vdW-DF-cx+U run on AlGaTa2O8 [Cm] (remark: doubtful) finished: directionally averaged hole effective mass (harmonic mean) = 2.885 m_0
r2SCAN run on Tl3TaTe4 [#217] finished: directionally averaged hole effective mass (harmonic mean) = 0.596 m_0
r2SCAN run on KNaCuAs [#40] finished: directionally averaged hole effective mass (harmonic mean) = 0.957 m_0, highest phonon frequency at q = 0 for the cell used in the calculation = 287.1 cm⁻¹, E_mix (ref. Na2CuAs and K2CuAs, both Cmcm) = 35.58 meV per atom
optPBE-vdW run on SiGeBi2Se6 [#157] finished: directionally averaged hole effective mass (harmonic mean) = 0.543 m_0, E_mix (ref. SiBiSe3 and GeBiSe3, both P-31m) = -0.555 meV per atom
r2SCAN-L run on Ti2Ge3C5 [#156] finished: directionally averaged hole effective mass (harmonic mean) = 0.488 m_0
r2SCAN run on Mg2GeO4 [P-3m1] finished: directionally averaged hole effective mass (harmonic mean) = 8.743 m_0
r2SCAN run on RbK2P [Fm-3m] (remark: doubtful) finished: directionally averaged hole effective mass (harmonic mean) = 1.163 m_0
r2SCAN+rVV10 run on SrSnO2 [#59] finished: directionally averaged hole effective mass (harmonic mean) = 1.560 m_0
mBEEF run on RbAgBr2 [#129] finished: directionally averaged hole effective mass (harmonic mean) = 1.140 m_0
PBEsol run on CdGaAlSSe3 [P1] (remark: doubtful: two programs disagree under PBEsol) finished: directionally averaged hole effective mass (harmonic mean) = 0.690 m_0
r2SCAN run on NaSrLaBr6 [#143] (remark: doubtful) finished: directionally averaged hole effective mass (harmonic mean) = 2.138 m_0
r2SCAN run on ordered Rb1.5K0.5Te [#115] (remark: doubtful) finished: directionally averaged hole effective mass (harmonic mean) = 2.535 m_0
rVV10 run on AuSbO4 [#15] (remark: doubtful) finished: directionally averaged hole effective mass (harmonic mean) = 4.295 m_0
PBEsol run on RuBiSe [P21/c] finished: directionally averaged hole effective mass (harmonic mean) = 0.537 m_0, isotropic shear modulus μ (Hill approximation) = 73.10 GPa, isotropic Young's modulus in the Voigt–Reuss–Hill (VRH) scheme = 183.2 GPa, Poisson's ratio (Voigt–Reuss–Hill average) = 0.253, speed of sound (longitudinal, polycrystalline) = 4.612 km s⁻¹
r2SCAN+D3(BJ) run on MgCd2HgTe4 [#38] finished: directionally averaged hole effective mass (harmonic mean) = 0.216 m_0
r2SCAN run on Ba2SiSe5 [Cm] finished: directionally averaged hole effective mass (harmonic mean) = 0.829 m_0, isotropic shear modulus μ (Hill approximation) = 9.47 GPa, isotropic Young's modulus in the Voigt–Reuss–Hill (VRH) scheme = 25.61 GPa, Poisson's ratio (Voigt–Reuss–Hill average) = 0.352, speed of sound (longitudinal, polycrystalline) = 2.984 km s⁻¹